{"compound": "beta-HgAg₂I₄", "method": "DD-r2SCANH with spin-orbit coupling", "excess of the least direct gap over the band gap by DD-r2SCANH [eV]": 0.00}
{"compound": "BaBi2O6", "space_group": "P-31m", "method": "DD-r2SCANH with spin-orbit coupling", "excess of the least direct gap over the band gap by DD-r2SCANH [eV]": 0.02}
{"compound": "lutetium scandium fluoride (LuScF₆)", "space_group": "Fm3̄m", "method": "DD-r2SCANH with spin-orbit coupling", "excess of the least direct gap over the band gap by DD-r2SCANH [eV]": 0.00}
{"compound": "rubidium aluminum selenide (RbAlSe₂)", "space_group": "I4̄2d", "method": "DD-r2SCANH with spin-orbit coupling", "excess of the least direct gap over the band gap by DD-r2SCANH [eV]": 0.00}